Within TPSS, the (001) surface plane of wolframite-type indium tantalate (d_slab = 5.2 Å) is found to have a calculated smallest direct gap of 3.024 eV. The (101) surface plane of Al2BaSi2 (space group I4/mmm, no. 139) (d_slab = 4.0 Å) was studied in HSE06 hybrid DFT (remark: doubtful), where its calculated smallest direct gap equals 0.454 eV.